First-principles data

formula & functional & remark & index of refraction (n) for 1550 nm light \\
\hline
amorphous P10Se90 & r2SCAN with HSE06's shift & a learned potential made the glass & 2.713 \\
a-GeTe (atomic ratio Ge:Te = 27:73) & r2SCAN with HSE06's shift & a learned potential made the glass & 4.299 \\